Relaxed structures from a DFT study of the Ir vacancy at the 1/2⟨110⟩ 60° dislocation in Ir (Fm-3m)

They can include metastable forms and reference structures, such as a clean host or a free molecule. Learned potentials proposed many of the starting structures, and made any amorphous part.

The defect in the dipole's cell (Ir629), relaxed in PBEsol with the first 420 atoms held:
629
Lattice="41.2196 0 -0.6772 1.2199 26.5685 0.7014 0 0 8.1259" pbc="T T T"
Ir 24.336 1.26 -0.314
Ir 35.643 3.057 -0.193
Ir 30.854 3.17 -0.224
Ir 26.027 3.374 -0.24
Ir 32.51 5.323 -0.163
Ir 27.737 5.492 -0.171
Ir 22.82 5.698 -0.175
Ir 40.429 3.069 -0.131
Ir 37.247 5.254 -0.142
Ir 34.148 7.5 -0.118
Ir 38.822 7.468 -0.115
Ir 29.502 7.641 -0.119
Ir 24.94 7.872 -0.109
Ir 20.484 8.04 -0.073
Ir 26.536 10.019 -0.053
Ir 16.011 7.983 0.024
Ir 21.998 10.23 -0.01
Ir 23.564 12.403 0.025
Ir 17.475 10.246 0.074
Ir 19.005 12.484 0.07
Ir 15.953 14.682 0.139
Ir 20.551 14.695 0.09
Ir 22.118 16.889 0.12
Ir 12.946 10.178 0.213
Ir 14.444 12.432 0.158
Ir 11.351 14.57 0.23
Ir 23.715 19.074 0.159
Ir 11.497 7.925 0.259
Ir 9.859 12.287 0.304
Ir 23.893 25.694 0.313
Ir 8.376 9.992 0.387
Ir 5.27 12.09 0.448
Ir 6.76 14.384 0.36
Ir 2.274 7.549 0.544
Ir 6.922 7.704 0.468
Ir 3.773 9.811 0.503
Ir 2.463 0.949 0.604
Ir 3.997 3.19 0.607
Ir 0.762 5.301 0.563
Ir 5.506 5.436 0.586
Ir 7.292 1.122 0.678
Ir 8.803 3.365 0.669
Ir 10.305 5.602 0.677
Ir 12.145 1.304 0.775
Ir 17.028 1.386 0.948
Ir 13.699 3.519 0.879
Ir 21.9 1.357 1.022
Ir 18.641 3.585 1.041
Ir 26.766 1.15 1.052
Ir 33.252 3.097 1.143
Ir 28.447 3.265 1.122
Ir 23.597 3.489 1.104
Ir 15.245 5.711 1.092
Ir 38.034 3.048 1.187
Ir 34.88 5.274 1.2
Ir 39.614 5.263 1.228
Ir 30.131 5.398 1.186
Ir 25.317 5.599 1.183
Ir 20.22 5.746 1.175
Ir 36.484 7.469 1.239
Ir 41.159 7.496 1.235
Ir 31.819 7.558 1.235
Ir 27.206 7.746 1.238
Ir 18.258 8.008 1.315
Ir 22.705 7.995 1.259
Ir 24.265 10.141 1.319
Ir 19.733 10.259 1.379
Ir 25.842 12.299 1.363
Ir 21.284 12.469 1.398
Ir 22.851 14.649 1.43
Ir 5.482 23.209 1.39
Ir 6.988 25.452 1.382
Ir 13.752 7.978 1.495
Ir 15.216 10.219 1.49
Ir 16.726 12.467 1.462
Ir 13.652 14.636 1.533
Ir 18.251 14.704 1.465
Ir 15.171 16.891 1.512
Ir 19.802 16.921 1.481
Ir 12.038 19.034 1.535
Ir 16.707 19.131 1.51
Ir 21.382 19.122 1.511
Ir 8.789 21.141 1.481
Ir 13.537 21.285 1.504
Ir 18.272 21.353 1.531
Ir 10.291 23.387 1.456
Ir 15.081 23.522 1.514
Ir 11.82 25.629 1.454
Ir 12.154 12.372 1.579
Ir 9.054 14.484 1.645
Ir 10.546 16.768 1.584
Ir 7.398 18.868 1.626
Ir 23.007 21.306 1.554
Ir 24.653 23.467 1.613
Ir 19.867 23.557 1.579
Ir 16.652 25.742 1.564
Ir 21.483 25.749 1.647
Ir 9.222 7.81 1.74
Ir 10.664 10.097 1.656
Ir 7.565 12.187 1.735
Ir 5.95 16.577 1.71
Ir 26.309 25.604 1.682
Ir 6.079 9.893 1.807
Ir 4.466 14.286 1.794
Ir 0.049 0.886 1.904
Ir 1.602 3.119 1.934
Ir 3.131 5.362 1.928
Ir 4.603 7.618 1.871
Ir 1.461 9.747 1.895
Ir 2.972 12.011 1.86
Ir 4.875 1.031 1.997
Ir 6.399 3.274 1.99
Ir 7.892 5.521 1.958
Ir 9.719 1.218 2.072
Ir 11.224 3.461 2.081
Ir 14.583 1.353 2.225
Ir 19.468 1.397 2.347
Ir 16.165 3.555 2.34
Ir 12.782 5.647 2.277
Ir 24.336 1.26 2.395
Ir 21.138 3.581 2.435
Ir 35.643 3.057 2.515
Ir 30.854 3.17 2.485
Ir 26.027 3.374 2.469
Ir 32.51 5.323 2.546
Ir 27.737 5.492 2.538
Ir 17.706 5.741 2.507
Ir 22.82 5.698 2.534
Ir 40.429 3.069 2.577
Ir 37.247 5.254 2.567
Ir 34.148 7.5 2.59
Ir 38.822 7.468 2.594
Ir 29.502 7.641 2.589
Ir 24.94 7.872 2.6
Ir 20.484 8.04 2.636
Ir 16.011 7.983 2.732
Ir 26.536 10.019 2.656
Ir 21.998 10.23 2.698
Ir 23.564 12.403 2.733
Ir 4.559 25.355 2.693
Ir 17.475 10.246 2.783
Ir 19.005 12.484 2.778
Ir 15.953 14.682 2.848
Ir 20.551 14.695 2.799
Ir 17.486 16.921 2.847
Ir 22.118 16.889 2.828
Ir 6.395 21.055 2.807
Ir 11.166 21.22 2.848
Ir 7.888 23.301 2.78
Ir 12.688 23.464 2.837
Ir 9.407 25.544 2.772
Ir 12.946 10.178 2.922
Ir 14.444 12.432 2.867
Ir 11.351 14.57 2.938
Ir 12.857 16.839 2.896
Ir 9.711 18.96 2.923
Ir 14.371 19.093 2.871
Ir 19.045 19.142 2.863
Ir 23.715 19.074 2.867
Ir 15.905 21.333 2.87
Ir 20.639 21.343 2.898
Ir 17.475 23.554 2.904
Ir 14.233 25.7 2.857
Ir 11.497 7.925 2.968
Ir 9.859 12.287 3.013
Ir 8.244 16.68 2.993
Ir 22.258 23.529 2.953
Ir 23.893 25.694 3.022
Ir 19.07 25.762 2.969
Ir 8.376 9.992 3.096
Ir 6.76 14.384 3.069
Ir 5.106 18.754 3.079
Ir 6.922 7.704 3.177
Ir 3.773 9.811 3.212
Ir 5.27 12.09 3.156
Ir 2.463 0.949 3.312
Ir 3.997 3.19 3.316
Ir 0.762 5.301 3.272
Ir 5.506 5.436 3.295
Ir 2.274 7.549 3.253
Ir 7.292 1.122 3.386
Ir 8.803 3.365 3.377
Ir 10.305 5.602 3.386
Ir 12.145 1.304 3.484
Ir 13.699 3.519 3.587
Ir 17.028 1.386 3.657
Ir 21.9 1.357 3.731
Ir 18.641 3.585 3.749
Ir 26.766 1.15 3.761
Ir 28.447 3.265 3.831
Ir 23.597 3.489 3.813
Ir 15.245 5.711 3.801
Ir 38.034 3.048 3.895
Ir 33.252 3.097 3.852
Ir 34.88 5.274 3.908
Ir 39.614 5.263 3.937
Ir 30.131 5.398 3.894
Ir 25.317 5.599 3.892
Ir 20.22 5.746 3.883
Ir 36.484 7.469 3.947
Ir 41.159 7.496 3.944
Ir 31.819 7.558 3.943
Ir 27.206 7.746 3.947
Ir 18.258 8.008 4.023
Ir 22.705 7.995 3.968
Ir 24.265 10.141 4.028
Ir 19.733 10.259 4.088
Ir 25.842 12.299 4.071
Ir 21.284 12.469 4.106
Ir 22.851 14.649 4.139
Ir 5.482 23.209 4.098
Ir 6.988 25.452 4.091
Ir 13.752 7.978 4.203
Ir 15.216 10.219 4.199
Ir 16.726 12.467 4.17
Ir 13.652 14.636 4.241
Ir 18.251 14.704 4.174
Ir 15.171 16.891 4.221
Ir 19.802 16.921 4.19
Ir 12.038 19.034 4.244
Ir 16.707 19.132 4.218
Ir 21.382 19.122 4.219
Ir 8.789 21.141 4.19
Ir 13.537 21.285 4.213
Ir 18.272 21.353 4.239
Ir 10.291 23.387 4.164
Ir 15.081 23.522 4.222
Ir 11.82 25.629 4.163
Ir 12.154 12.372 4.288
Ir 10.546 16.768 4.292
Ir 7.398 18.868 4.335
Ir 23.007 21.306 4.263
Ir 24.653 23.467 4.322
Ir 19.867 23.557 4.287
Ir 16.652 25.742 4.273
Ir 9.222 7.81 4.449
Ir 10.664 10.097 4.365
Ir 7.565 12.187 4.444
Ir 9.054 14.484 4.353
Ir 5.95 16.577 4.419
Ir 26.309 25.604 4.39
Ir 21.483 25.749 4.355
Ir 6.079 9.893 4.516
Ir 4.466 14.286 4.503
Ir 0.049 0.886 4.613
Ir 1.602 3.119 4.642
Ir 3.131 5.362 4.637
Ir 4.603 7.618 4.579
Ir 1.461 9.747 4.604
Ir 2.972 12.011 4.569
Ir 4.875 1.031 4.705
Ir 6.399 3.274 4.699
Ir 7.892 5.521 4.667
Ir 9.719 1.218 4.78
Ir 11.224 3.461 4.79
Ir 14.583 1.353 4.933
Ir 16.165 3.555 5.048
Ir 12.782 5.647 4.985
Ir 24.336 1.26 5.103
Ir 19.468 1.397 5.056
Ir 21.138 3.581 5.144
Ir 35.643 3.057 5.224
Ir 30.854 3.17 5.194
Ir 26.027 3.374 5.178
Ir 27.737 5.492 5.246
Ir 17.706 5.741 5.216
Ir 22.82 5.698 5.243
Ir 40.429 3.069 5.286
Ir 32.51 5.323 5.254
Ir 37.247 5.254 5.275
Ir 34.148 7.5 5.299
Ir 38.822 7.468 5.302
Ir 29.502 7.641 5.298
Ir 24.94 7.872 5.308
Ir 20.484 8.04 5.344
Ir 16.011 7.983 5.441
Ir 26.536 10.019 5.365
Ir 21.998 10.23 5.407
Ir 23.564 12.403 5.442
Ir 4.559 25.355 5.402
Ir 17.475 10.246 5.492
Ir 19.005 12.484 5.487
Ir 20.551 14.695 5.508
Ir 22.118 16.889 5.537
Ir 6.395 21.055 5.516
Ir 7.888 23.301 5.489
Ir 12.688 23.464 5.546
Ir 9.407 25.544 5.481
Ir 12.946 10.178 5.63
Ir 14.444 12.432 5.576
Ir 11.351 14.57 5.647
Ir 15.953 14.682 5.556
Ir 12.857 16.839 5.605
Ir 17.486 16.921 5.556
Ir 9.711 18.96 5.631
Ir 14.371 19.093 5.58
Ir 19.045 19.142 5.572
Ir 23.715 19.074 5.576
Ir 11.166 21.22 5.557
Ir 15.905 21.333 5.579
Ir 20.639 21.343 5.607
Ir 17.475 23.554 5.613
Ir 14.233 25.7 5.565
Ir 11.497 7.925 5.676
Ir 9.859 12.287 5.722
Ir 8.244 16.68 5.702
Ir 22.258 23.529 5.662
Ir 23.893 25.694 5.73
Ir 19.07 25.762 5.678
Ir 8.376 9.992 5.804
Ir 6.76 14.384 5.778
Ir 5.106 18.754 5.788
Ir 6.922 7.704 5.885
Ir 3.773 9.811 5.921
Ir 5.27 12.09 5.865
Ir 2.463 0.949 6.021
Ir 3.997 3.19 6.024
Ir 0.762 5.301 5.981
Ir 5.506 5.436 6.003
Ir 2.274 7.549 5.961
Ir 7.292 1.122 6.095
Ir 8.803 3.365 6.086
Ir 10.305 5.602 6.094
Ir 12.145 1.304 6.192
Ir 13.699 3.519 6.296
Ir 17.028 1.386 6.366
Ir 21.9 1.357 6.439
Ir 26.766 1.15 6.47
Ir 28.447 3.265 6.539
Ir 23.597 3.489 6.521
Ir 18.641 3.585 6.458
Ir 15.245 5.711 6.509
Ir 38.034 3.048 6.604
Ir 33.252 3.097 6.561
Ir 34.88 5.274 6.617
Ir 39.614 5.263 6.645
Ir 30.131 5.398 6.603
Ir 25.317 5.599 6.6
Ir 20.22 5.746 6.592
Ir 36.484 7.469 6.656
Ir 41.159 7.496 6.652
Ir 31.819 7.558 6.652
Ir 27.206 7.746 6.655
Ir 18.258 8.008 6.732
Ir 22.705 7.995 6.677
Ir 24.265 10.141 6.737
Ir 19.733 10.259 6.796
Ir 25.842 12.299 6.78
Ir 21.284 12.469 6.815
Ir 22.851 14.649 6.848
Ir 5.482 23.209 6.807
Ir 6.988 25.452 6.799
Ir 13.752 7.978 6.912
Ir 15.216 10.219 6.908
Ir 16.726 12.467 6.879
Ir 18.251 14.704 6.882
Ir 15.171 16.891 6.929
Ir 19.802 16.921 6.899
Ir 16.707 19.132 6.927
Ir 21.382 19.122 6.928
Ir 8.789 21.141 6.899
Ir 13.537 21.285 6.922
Ir 18.272 21.353 6.948
Ir 10.291 23.387 6.873
Ir 15.081 23.522 6.931
Ir 11.82 25.629 6.871
Ir 12.154 12.372 6.997
Ir 13.652 14.636 6.95
Ir 10.546 16.768 7.001
Ir 7.398 18.868 7.043
Ir 12.038 19.034 6.952
Ir 23.007 21.306 6.971
Ir 24.653 23.467 7.03
Ir 19.867 23.557 6.996
Ir 16.652 25.742 6.982
Ir 10.664 10.097 7.074
Ir 9.054 14.484 7.062
Ir 5.95 16.577 7.128
Ir 26.309 25.604 7.099
Ir 21.483 25.749 7.064
Ir 9.222 7.81 7.158
Ir 6.079 9.893 7.224
Ir 7.565 12.187 7.153
Ir 4.466 14.286 7.211
Ir 0.049 0.886 7.322
Ir 3.131 5.362 7.346
Ir 4.603 7.618 7.288
Ir 1.461 9.747 7.313
Ir 2.972 12.011 7.277
Ir 4.875 1.031 7.414
Ir 1.602 3.119 7.351
Ir 6.399 3.274 7.407
Ir 7.892 5.521 7.376
Ir 9.719 1.218 7.489
Ir 11.224 3.461 7.498
Ir 14.583 1.353 7.642
Ir 12.782 5.647 7.694
Ir 19.468 1.397 7.765
Ir 16.165 3.555 7.757
Ir 21.138 3.581 7.852
Ir 17.706 5.741 7.925
Ir 4.559 25.355 8.11
Ir 6.395 21.055 8.225
Ir 7.888 23.301 8.198
Ir 9.407 25.544 8.19
Ir 12.857 16.839 8.313
Ir 17.486 16.921 8.265
Ir 9.711 18.96 8.34
Ir 14.371 19.093 8.289
Ir 19.045 19.142 8.28
Ir 11.166 21.22 8.266
Ir 15.905 21.333 8.287
Ir 20.639 21.343 8.316
Ir 12.688 23.464 8.254
Ir 17.475 23.554 8.321
Ir 14.233 25.7 8.274
Ir 8.244 16.68 8.411
Ir 22.258 23.529 8.371
Ir 19.07 25.762 8.387
Ir 5.106 18.754 8.497
Ir 34.021 0.869 -0.26
Ir 29.192 1.038 -0.29
Ir 38.84 0.848 -0.191
Ir 35.734 9.693 -0.086
Ir 40.365 9.706 -0.112
Ir 31.113 9.81 -0.072
Ir 37.291 11.901 -0.064
Ir 38.817 14.142 -0.053
Ir 40.325 16.386 -0.078
Ir 32.692 11.98 -0.035
Ir 28.121 12.188 -0.006
Ir 34.265 14.154 0.002
Ir 29.713 14.358 0.036
Ir 35.808 16.371 0.042
Ir 41.786 18.632 -0.05
Ir 25.147 14.572 0.064
Ir 31.309 16.526 0.087
Ir 26.736 16.744 0.108
Ir 37.182 18.638 0.161
Ir 33.007 18.672 0.195
Ir 28.361 18.904 0.159
Ir 30.182 21.048 0.214
Ir 25.386 21.239 0.206
Ir 35.094 20.725 0.257
Ir 40.234 20.883 0.269
Ir 36.797 22.984 0.342
Ir 31.907 23.153 0.29
Ir 27.058 23.378 0.269
Ir 28.734 25.496 0.339
Ir 3.657 16.48 0.444
Ir 38.454 25.203 0.428
Ir 33.602 25.268 0.373
Ir 2.168 14.215 0.514
Ir 41.778 23.071 0.467
Ir 0.669 11.956 0.551
Ir 36.428 0.844 1.121
Ir 31.613 0.936 1.077
Ir 33.42 9.736 1.275
Ir 38.051 9.681 1.258
Ir 28.819 9.908 1.289
Ir 34.991 11.928 1.307
Ir 39.589 11.918 1.263
Ir 30.406 12.086 1.335
Ir 36.54 14.128 1.33
Ir 41.099 14.166 1.252
Ir 38.048 16.389 1.331
Ir 3.971 20.984 1.347
Ir 2.131 25.277 1.272
Ir 31.99 14.243 1.374
Ir 27.434 14.472 1.406
Ir 33.579 16.402 1.409
Ir 39.506 18.636 1.401
Ir 29.031 16.64 1.451
Ir 24.431 16.83 1.468
Ir 30.669 18.792 1.503
Ir 26.046 19.001 1.512
Ir 32.654 20.918 1.578
Ir 37.767 20.856 1.59
Ir 27.778 21.151 1.566
Ir 29.476 23.273 1.632
Ir 34.357 23.018 1.673
Ir 39.317 23.037 1.74
Ir 36.022 25.211 1.747
Ir 31.166 25.381 1.706
Ir 40.91 25.241 1.848
Ir 1.375 16.415 1.884
Ir 2.829 18.654 1.854
Ir 34.02 0.87 2.449
Ir 29.193 1.038 2.418
Ir 1.48 20.937 2.426
Ir 38.846 0.852 2.518
Ir 35.735 9.694 2.622
Ir 40.366 9.705 2.598
Ir 31.113 9.811 2.635
Ir 37.291 11.9 2.64
Ir 38.816 14.145 2.647
Ir 40.322 16.389 2.627
Ir 32.691 11.979 2.676
Ir 28.12 12.186 2.701
Ir 34.265 14.155 2.706
Ir 29.714 14.359 2.745
Ir 35.797 16.388 2.708
Ir 41.787 18.631 2.651
Ir 3.048 23.115 2.668
Ir 25.147 14.573 2.773
Ir 31.309 16.523 2.786
Ir 26.736 16.744 2.817
Ir 32.968 18.644 2.812
Ir 37.19 18.62 2.757
Ir 28.362 18.904 2.862
Ir 35.256 20.803 2.91
Ir 30.183 21.048 2.92
Ir 25.386 21.239 2.915
Ir 40.239 20.885 2.981
Ir 36.826 23.008 3.043
Ir 31.906 23.151 2.996
Ir 27.06 23.378 2.979
Ir 28.735 25.496 3.049
Ir 38.461 25.209 3.134
Ir 33.6 25.268 3.082
Ir 2.169 14.214 3.224
Ir 3.659 16.479 3.154
Ir 41.78 23.074 3.176
Ir 0.669 11.957 3.261
Ir 36.429 0.844 3.829
Ir 31.613 0.933 3.787
Ir 33.42 9.737 3.983
Ir 38.05 9.687 3.969
Ir 28.818 9.906 3.998
Ir 34.99 11.92 4.015
Ir 39.587 11.922 3.972
Ir 30.4 12.074 4.044
Ir 36.542 14.135 4.027
Ir 41.097 14.169 3.959
Ir 38.061 16.377 4.035
Ir 2.131 25.278 3.981
Ir 31.988 14.24 4.081
Ir 27.435 14.47 4.114
Ir 33.564 16.402 4.112
Ir 39.506 18.621 4.074
Ir 3.966 20.983 4.056
Ir 29.027 16.636 4.158
Ir 24.433 16.83 4.178
Ir 35.082 18.542 4.22
Ir 30.667 18.785 4.188
Ir 26.056 19.001 4.224
Ir 32.629 20.928 4.282
Ir 37.754 20.856 4.295
Ir 27.769 21.15 4.275
Ir 29.473 23.27 4.341
Ir 34.351 23.021 4.372
Ir 39.311 23.038 4.447
Ir 31.163 25.382 4.416
Ir 36.028 25.211 4.456
Ir 1.374 16.416 4.592
Ir 2.825 18.654 4.564
Ir 40.907 25.238 4.556
Ir 29.193 1.037 5.127
Ir 1.459 20.931 5.132
Ir 34.019 0.869 5.158
Ir 38.848 0.853 5.227
Ir 35.736 9.694 5.33
Ir 40.365 9.708 5.306
Ir 31.113 9.809 5.344
Ir 37.285 11.925 5.349
Ir 40.324 16.388 5.335
Ir 32.692 11.982 5.384
Ir 28.118 12.184 5.411
Ir 38.818 14.147 5.358
Ir 34.267 14.152 5.418
Ir 35.827 16.335 5.44
Ir 41.749 18.634 5.376
Ir 3.039 23.111 5.376
Ir 29.713 14.355 5.454
Ir 25.149 14.573 5.481
Ir 31.297 16.515 5.501
Ir 26.74 16.747 5.525
Ir 37.304 18.573 5.502
Ir 32.871 18.648 5.557
Ir 28.403 18.907 5.575
Ir 30.191 21.044 5.629
Ir 25.385 21.239 5.624
Ir 35.242 20.849 5.654
Ir 40.219 20.881 5.689
Ir 31.901 23.151 5.706
Ir 27.058 23.378 5.687
Ir 36.837 23.009 5.762
Ir 38.462 25.212 5.845
Ir 33.608 25.25 5.792
Ir 28.734 25.496 5.756
Ir 2.168 14.215 5.932
Ir 3.656 16.48 5.862
Ir 41.775 23.068 5.885
Ir 0.668 11.957 5.97
Ir 36.429 0.843 6.538
Ir 31.613 0.935 6.495
Ir 33.42 9.736 6.692
Ir 38.049 9.687 6.674
Ir 28.818 9.906 6.707
Ir 34.991 11.919 6.725
Ir 39.586 11.922 6.68
Ir 41.097 14.168 6.669
Ir 2.128 25.275 6.69
Ir 30.4 12.073 6.75
Ir 36.543 14.124 6.751
Ir 31.987 14.24 6.794
Ir 27.434 14.471 6.823
Ir 33.562 16.399 6.84
Ir 38.071 16.365 6.754
Ir 35.095 18.514 6.838
Ir 3.973 20.983 6.765
Ir 29.027 16.637 6.872
Ir 24.433 16.83 6.885
Ir 39.503 18.635 6.851
Ir 26.055 19.001 6.928
Ir 30.675 18.795 6.955
Ir 37.756 20.847 6.999
Ir 32.641 20.929 6.983
Ir 27.778 21.151 6.981
Ir 29.477 23.272 7.05
Ir 34.368 23.013 7.095
Ir 31.165 25.381 7.123
Ir 39.302 23.035 7.157
Ir 36.026 25.208 7.166
Ir 1.373 16.417 7.299
Ir 2.824 18.656 7.266
Ir 40.905 25.237 7.265
Ir 1.481 20.936 7.842
Ir 3.046 23.114 8.085
